Simulation summary

[CHGNet 0.3.0 (machine-learned potential)] Au1 Pt1 (No. 123): elastic Debye temperature = 155.0 K
[PBE+D3(BJ)] Cd4TeSe3 (P-43m): elastic Debye temperature = 163.7 K
[PET-OMat-S (machine-learned potential)] C3 Si5 Sn2 (No. 8): elastic Debye temperature = 428.8 K
[DFT (PBE)] L1₂-ordered AgPd₃: elastic Debye temperature = 260.0 K
[PBE+D3] CuAu-ordered In₀.₅Ga₀.₅P: elastic Debye temperature = 343.7 K
[PET-OMat-S (machine-learned potential)] Hf1 Nb2 O8 V1 (No. 47): elastic Debye temperature = 512.9 K
[DFT (r2SCAN)] Pd3 Pt1 S4 (No. 69): elastic Debye temperature = 236.1 K
[PET-MAD-S 1.6 (machine-learned potential)] Cl1 Cs2 F5 Pt1 (No. 107): elastic Debye temperature = 149.5 K
[DFT (PBE)] Ca1 Cd1 F4 (No. 59): elastic Debye temperature = 371.4 K
[PET-OMAD-S+D3(BJ) (machine-learned potential)] ordered Bi₄Te₂.₅Se₀.₅ (No. 10): elastic Debye temperature = 143.3 K
[DFT (PBEsol)] Hf2 Ni1 Ru1 (No. 123): elastic Debye temperature = 300.0 K
[MACE-MPA-0+D3(BJ) (machine-learned potential)] As2 In3 P1 (No. 36): elastic Debye temperature = 239.9 K